First-principles data

- AgCs2F6Na3 in C2: r²SCAN mean distance d_avg of the 5 nearest atoms from the Ag site 2.378 Å
- CsAgH4N2 in Pm: GGA-PBEsol mean distance d_avg of the 5 nearest atoms from the Ag site 2.367 Å